Calculated properties

crystal & space group & case & theory & remark & ¹⁴N A-tensor eigenvalue of smallest magnitude [MHz] & principal component of A(¹⁴N) with the second-largest magnitude [MHz] & largest-magnitude principal value of the ¹⁴N hyperfine tensor [MHz] & core spin-polarisation contribution to the ¹⁴N Fermi contact term [MHz] \\
\hline
wurtzite AlN & P63mc & C on N's site next to a vacancy of N, charge +1, spin 1/2, about Cs symmetry, nucleus: N with 4 Al at 1.89 to 1.92 Å, 3.7 Å from the atom with the most spin & HSE06 hybrid DFT & - & 4.43 & 4.50 & 9.62 & -1.55 \\
cubic boron nitride & - & B vacancy, charge 0, spin 3/2, about Td symmetry, nucleus: N with 4 B at 1.56 to 1.58 Å, 2.45 Å from the atom with the most spin, mean of 12 alike & HSE06 hybrid DFT & - & 1.41 & 1.42 & 3.92 & -0.74 \\
wurtzite gallium nitride & - & Co atom occupying a Ga lattice site, charge 0, spin 2, about Cs symmetry, nucleus: N with 1 Co at 1.94 Å and 3 Ga at 1.94 to 1.96 Å, 1.94 Å from the atom with the most spin & HSE06 hybrid DFT & - & 4.99 & 5.52 & 10.0 & -2.40 \\
β-silicon nitride & P6₃/m & N vacancy paired with a Si antisite on the N site, charge -1, spin 1/2, on the N site with 3 Si at a mean 1.74 Å and the N site with 3 Si at a mean 1.74 Å, about C1 symmetry, nucleus: N with 3 Si at 1.73 to 1.74 Å, 6.03 Å from the atom with the most spin & HSE06 hybrid DFT & this charge is never the stable one & 6.71 & 6.85 & 9.06 & -0.52 \\
sinoite (disilicon dinitride oxide) & - & Cu atom occupying a Si lattice site, charge +1, spin 2, about C1 symmetry, nucleus: N with 2 Si at 1.76 Å and 1 Cu at 1.85 Å, 1.85 Å from the atom with the most spin & HSE06 hybrid DFT & - & 2.77 & 8.82 & 28.3 & -10.1 \\
alpha-alumina & - & interstitial H atom paired with a N atom occupying an O lattice site, charge +1, spin 1/2, about C1 symmetry, nucleus: N with 1 H at 1.03 Å and 4 Al at 1.93 to 2.22 Å, part of the defect and with the most spin & HSE06 hybrid DFT & - & -17.6 & -17.7 & 88.4 & -34.7 \\
zinc-blende GaAs & F-43m & N on As's site next to a vacancy of As, charge 0, spin 1/2, about C1 symmetry, nucleus: N with 4 Ga at 2.04 to 2.07 Å, part of the defect, 2.07 Å from the atom with the most spin & HSE06 hybrid DFT & this charge is never the stable one & 33.4 & 33.4 & 43.1 & -2.78 \\
quartz (silica) & P3₂21 & N atom occupying an O lattice site paired with a Mg atom occupying a Si lattice site, charge 0, spin 1/2, about C1 symmetry, nucleus: N with 1 O at 1.34 Å, 1 Si at 1.79 Å and 1 Mg at 2.10 Å, part of the defect and with the most spin & HSE06 hybrid DFT & - & -3.80 & -5.82 & 109 & -37.1 \\
4H-silicon carbide & P6₃mc & interstitial H atom paired with a N atom occupying a C lattice site, 4H polytype, charge +1, spin 1/2, on the quasi-cubic site of C, about Cs symmetry, nucleus: N with 4 Si at 1.89 to 1.92 Å, part of the defect, 2.3 Å from the atom with the most spin & HSE06 hybrid DFT & this charge is never the stable one & 6.18 & 6.20 & 9.96 & -0.84 \\
zinc-blende SiGe & F-43m & N on Si's site, an ordered alloy, charge 0, spin 1/2, about Td symmetry, nucleus: N with 4 Ge at 2.11 to 2.13 Å, part of the defect, 2.11 Å from the atom with the most spin & HSE06 hybrid DFT & - & 221 & 221 & 221 & 6.83 \\